With TASK, we obtain for Ba₂RuFeSe₆ in Fm3̄m, #225 a magnetic moment per atom of 0.8 Bohr magnetons per atom. With EAM (force field), we obtain for Pd₂Co₃Pt₂Ni in I4̄m2, #119 (-0.75% (100) biaxial strain) a strain energy of 0.916 meV/atom and a ⟨σ∥⟩ (tension positive) of -1.534 GPa. Calculations on MnNi₃Se₂S₂ in Cmm2, #35 with r²SCAN yield an electronic density of states near the Fermi level (within about 0.2 eV) of 0.520 states/eV per atom. With HSE, we obtain for K₂PbTa₂O₇ in I4/mmm, #139 a calculated bandgap energy of 3.4 eV. Calculations on chalcopyrite CdSiAs₂ with GGA-PBEsol yield a calculated Eg (direct) of 0.592 eV. Experimentally, it has a band gap of 1.6 eV (chalcopyrite, 298 K). Calculations on MnSO4 in Cmcm (-2.4% biaxial strain in the (001) plane) with SCAN yield a calculated bandgap energy of 2.7 eV. Calculations on HfSn₂Se₆ in R3̄, #148 (+1% (0001) biaxial strain) with HSE06+D3 yield an out-of-plane strain normal to (0001) of -0.655 %. Calculations on LaNiAs2 in P4/nmm with GGA-PBEsol (remark: without LO-TO splitting) yield a maximum zone-center phonon frequency (no LO-TO splitting) of 243 cm^-1.